Computed values

Crystal; System; Method; Remark; Result
free-standing (100) slab of nonpolar orthorhombic (Pbcn) HfO₂ with 6 cation layers; 1 O replaced with 1 NH per face per 30 Å² surface unit cell, indices based on a 4.9 × 5.7 × 5.2 Å unit cell; r²SCAN+rVV10; "not checked against measurements; sensitive to the arrangement of H; the k-mesh can miss a band edge"; electron affinity (EA) based on the bulk conduction band edge, averaged over the top and bottom surfaces 1.54 eV
unsupported orthorhombic TiO₂(100) film (α-PbO₂ type, Pbcn, 5 cation layers); indexed with a = 4.5 Å, b = 5.5 Å, c = 4.9 Å, no adsorbates; one-shot HSE06 on r²SCAN+rVV10 orbitals and geometries; "not checked against measurements; one-shot gaps come out too wide in this compound; the k-mesh can miss a band edge"; "χ (mean of both faces) 4.35 eV; calculated VBM–CBM gap (counting any surface states) 4.48 eV"
free-standing (-111) slab of monoclinic (P21/c) ZrO₂ with 5 cation layers; NH₃ adsorbed on both faces, 3 per 44 Å² on each; r²SCAN+rVV10; "not checked against measurements; sensitive to the arrangement of H; the k-mesh can miss a band edge"; electron affinity (EA) based on the bulk conduction band edge, averaged over the top and bottom surfaces 0.48 eV
a free-standing (101) film of 4 cation layers cut from polar orthorhombic (Pca21) Hf0.5Zr0.5O2; polar axis c, Hf and Zr in alternate planes, with 1 × (OH⁻ added on the positive face and H⁺ added on the negative face) per 37 Å² cell; HSE06 on r²SCAN+rVV10 geometries; "not checked against measurements; sensitive to the arrangement of H; the k-mesh can miss a band edge"; "electron affinity E_vac − EC (bulk EC, surface with positive bound polarization charge) 1.28 eV; χ (bulk CBM, P⁻ surface) 1.44 eV"